Calculated properties

- tetragonal PtCaSiGe2 (I4mm, No. 107), (100)-oriented surface, thickness t = 13.1 Å: r²SCAN mean distance to the nearest neighbour 2.563 Å, distance between the film's outermost nuclei 11.34 Å, shortest distance between two atoms 2.324 Å
- cubic IrCaP (P213, No. 198), Co(Ir), site fraction 1/8: HSE density of states within about 0.4 eV of the Fermi level 0.187 states/eV per atom
- orthorhombic PdCrAs (Pnma, No. 62): GGA-PBEsol density of states within about 0.4 eV of the Fermi level 0.361 states/eV per atom, spin polarisation near the Fermi level 53.68 %, largest spin moment on one atom 3.017 μB
- hexagonal Y2MgN (P63/mmc, No. 194), Cd(Mg), site fraction 1/8: DFT-LDA density of states within about 0.4 eV of the Fermi level 0.841 states/eV per atom
- CaZrO3 (Cmcm), (010) surface, 20.7 Å film: r2SCAN+D3(BJ) electron affinity 0.99 eV
- rhombohedral CuAgF6 (R-3, No. 148): r²SCAN net magnetic moment 0.00 μB per atom
- gamma-gallium(II) selenide, Pb(Ga) (site 2 of 2), site fraction 1/14: HSE06+D3(BJ) (remark: doubtful: it includes the strain energy of another functional's geometry) substitution energy 2.17 eV
- rhombohedral SnY2C (R-3m, No. 166), V(C)×, 28 atoms/cell: HSE density of states within about 0.4 eV of the Fermi level 0.312 states/eV per atom